Computed values

crystal & case & method & remark & 0 K thermochemical threshold energy [eV] \\
\hline
the gas-phase dissociative electron attachment e⁻ + GaH2(OiPr) → GaH(OiPr)⁻ + H & - & CCSD(T)//ωB97X-D3(BJ) & not checked against measurements & 1.80 \\
dissociative electron capture by gaseous CoF2Cl to give CoFCl + F⁻ & - & ωB97M-V//ωB97X-D3(BJ) & not checked against measurements & -0.47 \\
the gas-phase dissociative electron attachment e⁻ + TiCl3Br → TiCl2Br + Cl⁻ & - & r²SCAN-D4//ωB97X-D3(BJ) & not checked against measurements & 0.59 \\
gas-phase dissociative electron attachment e⁻ + SiMe(OEt) → SiMe + OEt⁻ & - & ωB97M-V//ωB97X-D3(BJ) & not checked against measurements & 3.17 \\
gas-phase dissociative ionization e⁻ + MoCl5(NHMe2) → MoCl5 + HNMe2⁺ + 2 e⁻ & - & r²SCAN-D4//ωB97X-D3(BJ) & not checked against measurements & 9.07 \\
gas-phase ion-pair formation e⁻ + AlCl(OiPr) → AlCl⁻ + OiPr⁺ (rearranged) + e⁻ & - & ωB97M-V//ωB97X-D3(BJ) & not checked against measurements & 8.21 \\
gas-phase dissociative electron attachment e⁻ + Al(OMe) → Al + OCH3⁻ & - & CCSD(T)//ωB97X-D3(BJ) & not checked against measurements & 3.55 \\
electron-induced cleavage of a free W(CO)(N2) molecule into neutral W(CO), the N2⁺ fragment ion and 2 outgoing electrons & - & CCSD(T)//ωB97X-D3(BJ) & not checked against measurements; a ground state's spin is unsure & 16.28 \\
O-atom loss on electron ionization of gaseous COBr (products: CBr⁺ + O + 2 e⁻) & - & CCSD(T)//ωB97X-D3(BJ) & not checked against measurements & 16.14 \\
fragmentation of an isolated In(NH2)3 molecule into In(NH2)2⁻ and NH2 upon electron attachment & - & PBE0-D3(BJ)//ωB97X-D3(BJ) & not checked against measurements & 1.20 \\
gas-phase dissociative ionization e⁻ + InMe2(OAc) → InMe2 + OAc⁺ (rearranged) + 2 e⁻ & - & ωB97M-V//ωB97X-D3(BJ) & not checked against measurements & 12.27 \\
F-atom loss on electron ionization of gaseous TeOF2 (products: TeOF⁺ + F + 2 e⁻) & - & ωB97M-V//ωB97X-D3(BJ) & not checked against measurements & 13.53 \\
gas-phase ion-pair formation e⁻ + Si(nPr)Cl → Si(nPr)⁺ + Cl⁻ + e⁻ & - & ωB97M-V//ωB97X-D3(BJ) & not checked against measurements & 7.48 \\
gas-phase dissociative ionization e⁻ + GaCpMe → GaCp⁺ + CH3 + 2 e⁻ & - & r²SCAN-D4//ωB97X-D3(BJ) & not checked against measurements & 8.49 \\
polar dissociation of an isolated YH2(NH2) molecule to YH(NH2)⁺ and H⁻ by electron impact & - & PBE0-D3(BJ)//ωB97X-D3(BJ) & not checked against measurements & 8.09 \\
gas-phase dissociative electron attachment e⁻ + MoCl4(OMe) → MoCl4 + OCH3⁻ & - & PBE0-D3(BJ)//ωB97X-D3(BJ) & not checked against measurements & 0.74 \\
gas-phase dissociative ionization e⁻ + GaMe2(PH3) → GaMe2⁺ + PH3 + 2 e⁻ & - & r²SCAN-D4//ωB97X-D3(BJ) & not checked against measurements & 6.40 \\
the gas-phase dissociative ionization e⁻ + TiCl(OMe)2 → Ti(OMe)2⁺ + Cl + 2 e⁻ & - & ωB97M-V//ωB97X-D3(BJ) & not checked against measurements & 11.25 \\
gas-phase dissociative electron attachment e⁻ + GaMe(NiPr2) → GaMe + NiPr2⁻ & - & r²SCAN-D4//ωB97X-D3(BJ) & not checked against measurements & 0.85 \\
Cl atom elimination from SeHCl upon gas-phase electron capture to leave the SeH⁻ anion & - & r²SCAN-D4//ωB97X-D3(BJ) & not checked against measurements & 0.41 \\
gas-phase dissociative electron attachment e⁻ + Ir(thd)(CO)2 → Ir(CO)2 + thd⁻ & thd: 2,2,6,6-tetramethyl-3,5-heptanedionato & r²SCAN-D4//ωB97X-D3(BJ) & not checked against measurements & 1.99 \\
gas-phase ion-pair formation e⁻ + Te(SiMe3)2 → Te(SiMe3)⁻ + SiMe3⁺ + e⁻ & - & PBE0-D3(BJ)//ωB97X-D3(BJ) & not checked against measurements & 7.05 \\
gas-phase ion-pair formation e⁻ + Al(CH2SiMe3)Cl2 → Al(CH2SiMe3)Cl⁺ (rearranged) + Cl⁻ + e⁻ & - & ωB97M-V//ωB97X-D3(BJ) & not checked against measurements & 7.74 \\
gas-phase dissociative ionization e⁻ + GaH2(NMe3) → GaH(NMe3)⁺ + H + 2 e⁻ & - & ωB97M-V//ωB97X-D3(BJ) & not checked against measurements & 8.65 \\